Calculated properties

Measurements on MoC (simple hexagonal, P-6m2) find a formation enthalpy of -8.4 kJ/mol (298 K). Calculations on cubic MoC (Fm-3m, cubic) with r2SCAN meta-GGA yield an E_f of 0.11 eV per atom.
With GGA-PBEsol, we obtain for Na₂ZnGeO₄ (C222₁, orthorhombic) an E_f of -1.77 eV per atom.
In experiments on CsCNS (Pnma), the formation enthalpy is -50 kcal/mol (298 K, thiocyanate). With GGA-PBEsol, we obtain for CsCNS (Pnma, orthorhombic) an E_f of -0.47 eV per atom.
With LAK, we obtain for La₂YAlO₆ (P4/mmm, tetragonal) an E_f of -3.44 eV per atom.
Calculations on FeCoNi (I4mm, tetragonal) with GGA-PBEsol (remark: doubtful: it includes the strain energy of another functional's geometry) yield an E_f of 0.01 eV per atom.
With MACE-MPA-0 (machine-learned potential), we obtain for YInGa2O6 (P-3m1) an E_f of -2.36 eV per atom.
Calculations on In₆P₄SbAs (Pm, monoclinic) with DFT-LDA (remark: doubtful: it includes the strain energy of another functional's geometry) yield an E_f of -0.16 eV per atom.
Calculations on HfPtS₂Se₂ (Pm, monoclinic) with GGA-PBEsol (remark: doubtful: it includes the strain energy of another functional's geometry) yield an E_f of -0.87 eV per atom.
Calculations on Ag₅In₃Sn₄ (Pmm2, orthorhombic) with PET-OMat-S (machine-learned potential) yield an E_f of 0.03 eV per atom.
With revPBE+D3(BJ), we obtain for CsLi₆BiO₆ (R-3m, rhombohedral) (remark: doubtful: it includes the strain energy of another functional's geometry) an E_f of -1.73 eV per atom.
With r2SCAN meta-GGA, we obtain for CsPbIF₂ (P4/mmm, tetragonal) an E_f of -2.09 eV per atom.
With LAK, we obtain for Sn₂Pb₃Ge₅ (I-4m2, tetragonal) an E_f of 0.15 eV per atom.